Computed values

With r2SCAN+rVV10, we obtain for Sn3Cd4PbLi8Te16 (space group #115) an E_f of -0.6 eV atom⁻¹.
Calculations on PtGe2O6 (space group #60) with DFT (r2SCAN) yield an E_f of -1.4 eV atom⁻¹.
With DFT (r2SCAN), we obtain for TbSiSe3 (space group R-3) an E_f of -1.3 eV atom⁻¹.
With r2SCAN+rVV10, we obtain for Ac2BaGeSe2 (space group #59) an E_f of -1.9 eV atom⁻¹.
With DFT (r2SCAN), we obtain for CoZrO4 (space group P2/c) an E_f of -2.3 eV atom⁻¹.
With r2SCAN+D4, we obtain for TeSO5 (space group #2) an E_f of -1.2 eV atom⁻¹.
With r2SCAN+rVV10, we obtain for V5Ag8Na2Rb3Cs2O20 (space group #23) an E_f of -1.8 eV atom⁻¹.
With DFT (r2SCAN), we obtain for Zr8N9 (zirconium nitride) (space group #194) an E_f of -1.8 eV atom⁻¹.
Calculations on Sc4Cr5Re2O28 (space group P1) with r2SCAN+rVV10 yield an E_f of -2.3 eV atom⁻¹.
With DFT (r2SCAN), we obtain for TiNi14Si (titanium nickel silicide) (space group #12) an E_f of -0.2 eV atom⁻¹.
With DFT (r2SCAN), we obtain for AgCu2O4 (silver copper oxide) (space group #12) an E_f of -0.5 eV atom⁻¹.
With DFT (r2SCAN), we obtain for ZnAl2ZrN4 (space group Pc) an E_f of -1.3 eV atom⁻¹.
Calculations on InAlSeS (space group Ima2) with DFT (r2SCAN) yield an E_f of -0.9 eV atom⁻¹.
With r2SCAN+U, we obtain for Mn2Cu3Sr3O4S3 (space group #3) an E_f of -1.8 eV atom⁻¹.
With DFT (r2SCAN), we obtain for VAsO4 (space group #11) an E_f of -1.9 eV atom⁻¹.
Calculations on In2TeSe2 (space group #166) with HSE06+D3 yield an E_f of -0.5 eV atom⁻¹.
With DFT (r2SCAN), we obtain for CrMnSrCsN4 (space group #11) an E_f of -0.7 eV atom⁻¹.
Calculations on TlCdCl3 (thallium cadmium chloride) (space group #62) with r2SCAN+rVV10 yield an E_f of -1.4 eV atom⁻¹.
With DFT (r2SCAN), we obtain for Sn23GdO47F (space group #38) an E_f of -1.9 eV atom⁻¹.
With DFT (r2SCAN), we obtain for Co4Th7Ge2Si7 (space group #11) an E_f of -0.7 eV atom⁻¹.
Calculations on V2CSe2 (space group #164) with DFT (r2SCAN) yield an E_f of -0.7 eV atom⁻¹.
Calculations on Hf2In3B2 (hafnium indium boride) (space group #187) with DFT (r2SCAN) yield an E_f of -0.5 eV atom⁻¹.
Calculations on Rb2Ge2S5 (space group #15) with r2SCAN+rVV10 yield an E_f of -0.9 eV atom⁻¹.
With DFT (r2SCAN), we obtain for Ag7Po6 (space group Pmm2) an E_f of 0.0 eV atom⁻¹.
Calculations on AlBeMgCuS4 (space group #4) with DFT (r2SCAN) yield an E_f of -1.2 eV atom⁻¹.
Calculations on Mn4VN5 (manganese vanadium nitride) (space group #87) with DFT (r2SCAN) yield an E_f of -0.7 eV atom⁻¹.
Calculations on Tl4Hf3O12 (thallium hafnium oxide) (space group #2) with DFT-PBEsol yield an E_f of -2.0 eV atom⁻¹.
Calculations on Li2LaBiTe (lithium lanthanum bismuth telluride) (space group #166) with r2SCAN+D4 yield an E_f of -1.1 eV atom⁻¹.
With DFT (r2SCAN), we obtain for NdY2Ta3O12 (neodymium yttrium tantalum oxide) (space group #15) an E_f of -3.5 eV atom⁻¹.
Calculations on PdSiSe3 (space group #12) with r2SCAN+rVV10 yield an E_f of -0.5 eV atom⁻¹.
With r2SCAN+rVV10, we obtain for GeTe (space group Pnma) an E_f of 0.0 eV atom⁻¹. Measurements on GeTe (R3m) find a formation enthalpy of -7.8 kcal/mol, or -0.169 eV/atom (298 K).
With hybrid DFT (HSE06), we obtain for Be3Ag4Li2Ge3S12 (space group #7) an E_f of -0.7 eV atom⁻¹.